Simulation summary

transition-state theory on RPBE//r²SCAN+rVV10 gives the etch step (*Ge)2(*SiF)GeF + HF(g) → (*Ge)(*SiF)GeF2 + *GeH (HF breaking the Ge-Ge back bond) on Si₀.₅Ge₀.₅(100) 2×1 with a single F bonded to each dimer atom (surface unit cell of 1.22 nm²) (remark: r2SCAN+rVV10 missed its lab check on barriers; one random arrangement of the alloy) a log10 of the rate of crossing the barrier in s⁻¹ (from the gas at 1 Torr, per free site, 25 °C) of -21.5, a log10 of the rate of crossing the barrier in s⁻¹ (from the gas at 1 Torr, per free site, 250 °C) of -11.0 and a log10 of the rate of crossing the barrier in s⁻¹ (from the gas at 1 Torr, per free site, 600 °C) of -5.4.
r²SCAN-D4//ωB97X-D3(BJ) predicts that the gas-phase dissociative electron attachment e⁻ + CH2ClI → CHClI⁻ + H (remark: not checked against measurements) has a thermochemical threshold energy at 0 K of 2.31 eV.